Computed values

DFT-r2SCAN run on monoclinic SrSc2IrO6 [P21/c] finished: largest atomic moment = 0.35 μB, magnetisation = 0.00 T, lead of parallel spins over the best other order = -32 meV per magnetic atom